Simulation summary

At the DFT (LDA) level, intermetallic Na$_2$Au(1 0 1) in No. 140 (11.2 Å film) (remark: doubtful) shows a D(E) averaged from about 0.2 eV below to about 0.2 eV above E$_F$ of 0.324 states/eV per atom.
According to DFT (PBE), B31 NiSi(0 1 0) (6.8 Å film) has a D(E) averaged from about 0.2 eV below to about 0.2 eV above E$_F$ of 0.409 states/eV per atom.
According to PBE+D3(BJ), tantalum tungsten sulfide (TaWS$_4$) in No. 8 has a D(E) averaged from about 0.2 eV below to about 0.2 eV above E$_F$ of 0.406 states/eV per atom.
According to vdW-DF2, intermetallic CoPd(10$\bar{1}$0) in No. 164 (9.1 Å film) has a D(E) averaged from about 0.2 eV below to about 0.2 eV above E$_F$ of 0.985 states/eV per atom, a spin polarization near the Fermi level of -66.36 % and a largest single-site spin moment (m$_{max}$) of 1.891 Bohr magnetons.
At the PBEsol+D3(BJ) level, InB$_2$P$_3$ in No. 44 shows a D(E) averaged from about 0.2 eV below to about 0.2 eV above E$_F$ of 0.057 states/eV per atom.
At the DFT (PBEsol) level, ordered Zr$_{0.5}$Ti$_{0.5}$Si(1 0 0) in No. 31 (3.7 Å film) shows a D(E) averaged from about 0.2 eV below to about 0.2 eV above E$_F$ of 0.732 states/eV per atom.
At the DFT (PBE) level, ordered Ga$_{0.25}$Al$_{0.75}$As(11$\bar{2}$0) in No. 164 (7.5 Å film) shows a D(E) averaged from about 0.2 eV below to about 0.2 eV above E$_F$ of 0.268 states/eV per atom.
According to BLYP, the (110) surface of Sc2ZnAl in Fm-3m (9.4 Å film) (remark: doubtful) has a D(E) averaged from about 0.2 eV below to about 0.2 eV above E$_F$ of 0.916 states/eV per atom.
At the DFT (r2SCAN) level, the (010) surface of Hf2TiMoC4 in C2/m (4.7 Å film) shows a D(E) averaged from about 0.2 eV below to about 0.2 eV above E$_F$ of 0.467 states/eV per atom.
At the RPBE level, rock-salt HfC(0 0 1) in No. 225 (9.3 Å film) shows a D(E) averaged from about 0.2 eV below to about 0.2 eV above E$_F$ of 0.151 states/eV per atom.
At the DFT (LDA) level, intermetallic AlCu(1 1 0) in No. 123 (11.8 Å film) shows a D(E) averaged from about 0.2 eV below to about 0.2 eV above E$_F$ of 0.352 states/eV per atom.
According to DFT (LDA), a (1 0 0) slab of lautite (CuAsS) (22.3 Å film) (remark: doubtful) has a D(E) averaged from about 0.2 eV below to about 0.2 eV above E$_F$ of 0.063 states/eV per atom.
According to DFT (PBEsol), NiAs-type NiTe(11$\bar{2}$0) in No. 194 (4.0 Å film) has a D(E) averaged from about 0.2 eV below to about 0.2 eV above E$_F$ of 1.183 states/eV per atom.
According to DFT (PBEsol), a (110) thin film of indium nitride (InN) (about 8 Å thick, with Al for the outermost In) has a D(E) averaged from about 0.2 eV below to about 0.2 eV above E$_F$ of 0.239 states/eV per atom.
According to LDA+SOC, CuAu-type NaBi(1 0 1) (16.9 Å film) (remark: doubtful) has a D(E) averaged from about 0.2 eV below to about 0.2 eV above E$_F$ of 0.343 states/eV per atom.
According to DFT (PBE), alpha-ThSi2-type LaSi$_2$ in No. 141 has a D(E) averaged from about 0.2 eV below to about 0.2 eV above E$_F$ of 0.501 states/eV per atom.